Crystal & Symmetry & System & Theory & Remark & Result \\
\hline
AgNa₅F₆ & P2/m & +2.4% uniaxial deformation along [100], cell otherwise fixed & PET-MAD-S 1.6 (machine-learned potential) & - & energy relative to the unstrained cell 1.971 meV/atom; uniaxial stress, positive in tension 2.039 GPa \\
GaRhLi₂ & F4̄3m & +1.5% biaxial strain parallel to (001) & GGA-PBEsol & doubtful & energy relative to the unstrained cell 1.877 meV/atom \\
Hf₂SSe₃ & P3m1 & -2% biaxial strain parallel to (0001) & PBE+D3(BJ) & - & energy relative to the unstrained cell 9.219 meV/atom; mean in-plane stress, positive in tension -2.954 GPa \\
MoSSe & P-6m2 & +3.6% shear strain between [1-100] and [11-20] & SevenNet-0+D3(BJ) (machine-learned potential) & - & energy relative to the unstrained cell 2.923 meV/atom; shear stress 1.405 GPa \\
Sn₂Ge₂SSe₃ & Pm & +1.2% uniaxial strain parallel to [100] & rev-vdW-DF2 & - & energy relative to the unstrained cell 0.183 meV/atom; uniaxial stress, positive in tension 0.274 GPa \\
C (carbon) & - & sheet, uniaxial strain εyy = -0.5%, y in-plane and ⊥ shortest lattice vector & rSCAN & doubtful: the k-mesh, or the interpolation on it, may be too coarse & energy relative to the unstrained cell 0.453 meV/atom; uniaxial stress, positive in tension -1.349 N/m \\
SnGeO₄ & P2₁/c & +3% biaxial strain in (001), no Poisson relaxation & MACE-MPA-0 (machine-learned potential) & - & energy relative to the unstrained cell 23.13 meV/atom; mean in-plane stress, positive in tension 10.18 GPa \\
NbTaLi₂O₆ & R3̄ & +1% uniaxial strain parallel to [112̄0] & MACE-MPA-0 (machine-learned potential) & - & energy relative to the unstrained cell 0.748 meV/atom; uniaxial stress, positive in tension 2.181 GPa \\
Sr2MnO4 & I4/mmm & -2% uniaxial strain along [110] & PET-OMat-S (machine-learned potential) & - & energy relative to the unstrained cell 3.194 meV/atom; uniaxial stress, positive in tension -3.912 GPa \\
WTiO₅ & Pm & -2% biaxial strain parallel to (001) & r²SCAN & doubtful: two programs disagree under PBEsol & energy relative to the unstrained cell 14.62 meV/atom \\
ReVSe₂S₂ & - & sheet, uniaxial strain εyy = +1%, y in-plane and ⊥ shortest lattice vector & GGA-PBE & - & energy relative to the unstrained cell 0.916 meV/atom; uniaxial stress, positive in tension 1.062 N/m \\
Al₄PAs₃ & R3m & +3% biaxial strain in (0001), no Poisson relaxation & GFN1-xTB (tight binding) & - & energy relative to the unstrained cell 18.04 meV/atom; mean in-plane stress, positive in tension 4.109 GPa \\